1. amorphous Al2O3 surface with an OH density of 7.2 nm⁻², reaction OH* + nPrCOOH → C4H7O2* + H2O (nPrCOOH = butanoic acid), 1.11 nm² of surface per supercell: r2SCAN+rVV10 (remark: one patch of a glass that a learned potential made; the slab has a lower form) Bader net atomic charge of the reacting Al at the saddle point 2.59 e, Bader net atomic charge of the reacting H at the saddle point 0.65 e